Calculated properties

Compound & Symmetry & Case & Functional & Remark & Result \\
\hline
c-BP & - & W_i & r2SCAN with HSE06 band edges & a lower state may be missing; unreliable, as a larger cell changes the relaxation energy greatly & average phonon energy ⟨ħω⟩ for electron trapping at a defect of charge +1 29 meV \\
2H-WS2 & P63/mmc & Cr on W's site & HSE06 & unreliable, as a larger cell changes the relaxation energy greatly; this method missed its lab check on levels & average phonon energy for hole capture in charge state -1 24 meV \\
zinc-blende GeSi & #216 & Pt_Ge & DD-RSH-CAM & unreliable, as a larger cell changes the relaxation energy greatly & average phonon energy for hole capture in charge state -1 34 meV \\
diamond-cubic Ge & Fd-3m & Ba on Ge's site & HSE06 & an unsure finite-size correction; not converged with the cell's size; a charge may not be stable; unreliable, as a larger cell changes the relaxation energy greatly; this method missed its lab check on levels & average phonon energy ⟨ħω⟩ for electron trapping at a defect of charge 0 16 meV \\